RuCp(CO) adsorbed on Ru(10-15) | rev-vdW-DF2 | shortest bond from adsorbate Ru to surface Ru: 2.51 Å | shortest bond from adsorbate C to surface Ru: 2.06 Å | longest Ru-C bond length within the adsorbate: 2.14 Å | longest C-C bond length within the adsorbate: 1.48 Å | C-O bond length within the adsorbate: 1.19 Å